Crystal	Symmetry	Case	Functional	Remark	Result
ScCo2Pt	P4mm	-	r2SCAN	-	ΔHf -0.60 eV atom⁻¹
HfInBiSe	P3m1	-	r²SCAN+rVV10	-	volume per atom 26.3 A^3/atom
BaNiInO4	P31c	-	r²SCAN+U	-	density 6.76 g cm⁻³; E_hull (compound itself excluded from the hull) 57 meV per atom; density of states at the Fermi level 0.13 per eV per atom
MgRu5	C2	-	r2SCAN	-	volume per atom 14.9 A^3/atom
Cs8CrAs14O4	C2	start: HSE06	GW (G0W0 from HSE06)	-	calculated band gap 2.22 eV
ZrTiVMn3	P63mc	-	PBEsol	-	magnetic moment 0.00 μB per atom
Nb3SbS6	P-1	-	r²SCAN+rVV10	-	volume per atom 20.9 A^3/atom
SrMgVF6	C2/c	-	r²SCAN+U	-	ΔHf -3.66 eV atom⁻¹
YAlB4	P6/mmm	-	r2SCAN	-	magnetic moment 0.00 μB per atom
Sr3YGaN4	P21/m	no spin	r2SCAN	-	density 4.83 g cm⁻³; cohesive energy per atom 4.45 eV atom⁻¹
Sr2AlGeRu2O10	P2/c	-	r2SCAN	-	volume per atom 12.7 A^3/atom
4H-barium rhodate	-	-	PBEsol	the magnetic order is undecided	magnetic moment 0.11 μB per atom
Ba2PaVO6	Fm-3m	(001) face	r2SCAN	may be polar	surface energy γ 1.05 J/m^2
CaFeSi	P-6m2	-	r2SCAN	-	bulk modulus 59 GPa
PbGe3TeSe3	Pm-3m	-	r²SCAN+rVV10	-	volume per atom 25.0 A^3/atom
LiTiFeGa	F-43m	-	r2SCAN	-	shear modulus G 61 GPa; E 150 GPa
Mg2Ga2O5	P21/m	-	r2SCAN	-	density 4.93 g cm⁻³; E_hull (compound itself excluded from the hull) 25 meV per atom; cohesive energy per atom 5.09 eV atom⁻¹
(O2)6Al12(F2)F46	P-1	-	r²SCAN+rVV10	-	volume per atom 11.7 A^3/atom
NiB3	Pm-3	-	r2SCAN	-	magnetic moment 0.00 μB per atom
Zr3O	R-3c	(10-10) surface	r2SCAN	-	work function Φ 3.08 eV
Sc2B3N5	P21	-	r2SCAN	-	magnetic moment 0.00 μB per atom
Ca4Nd4Cu3Al2O16	I4/mmm	-	r2SCAN	-	ΔHf -2.83 eV atom⁻¹
zinc silicon nitride	P41212	-	r2SCAN	-	shear modulus G 108 GPa; E 277 GPa
GdAlO3	R-3c	-	r2SCAN	-	magnetic moment 0.00 μB per atom